Calculated properties

When C at the Cu/TiN coincidence phase boundary with (111) planes facing each other and N-terminated TiN (lowest-energy site, one solute atom per 0.66 nm², 4:3 surface unit cell match, twist angle 30°, TiN strain -2.4% and -2.4%) is calculated with DFT-r2SCAN (remark: an idealized interface, with no sites tried inside the TiN), the shortest C-N distance from the solute is 1.27 Å, the Bader charge of the C solute is 0.34 e and the Voronoi volume of the C solute is 9.4 Å³.
We ran transition-state theory on rev-vdW-DF2//r2SCAN+rVV10 on H2 adsorbed on a full inhibitor layer of hexamethyldisilazane (bound by SiMe3(NHSiMe3) + H* → SiC3H9* + SiC3H11N; 2.8 per nm²) on a-SiO2 with an OH site density of 4.1 sites/nm² (surface cell area 1.45 nm², p = 10 Pa) (remark: r2SCAN+rVV10 missed its lab check on layers' densities and losses; one patch of a glass that a learned potential made; the slab has a lower form) and found that its log10 of the equilibrium fractional coverage by the intact molecule, ignoring reactions (250 °C) is -6.6.
We ran DFT-r2SCAN on Sc-doped polar orthorhombic Hf0.5Zr0.5O2 (Pca2₁) with Sc on 6.25% of cation sites and charge-compensating vacancies on 1.56% of O sites ((111) thin film under +2% biaxial strain, one quasirandom Hf15Zr15Sc2O63 supercell) (remark: not checked against measurements) and found that its lattice constant a is 5.301 Å, its lattice constant b is 5.088 Å and its lattice constant c is 5.125 Å.
We ran scalar-relativistic r2SCAN on an isolated pair of neutral O and Kr atoms (lowest electronic state found) and found that its energy of the next electron configuration found above the lowest (0.2 Å apart) is 0.82 eV, its energy of the next electron configuration found above the lowest (0.25 Å apart) is 0.98 eV, its energy of the next electron configuration found above the lowest (0.4 Å apart) is 0.31 eV, its energy of the next electron configuration found above the lowest (0.5 Å apart) is 0.02 eV, its energy of the next electron configuration found above the lowest (2 Å apart) is 0.37 eV and its energy of the next electron configuration found above the lowest (2.4 Å apart) is 0.68 eV.